compound & space group & system & functional & magnetic moment [Bohr magnetons per atom] \\
\hline
NiAl2S4 & C2/m, monoclinic & same cell size and shape as NiGa2S4 & BEEF-vdW & 0.00 \\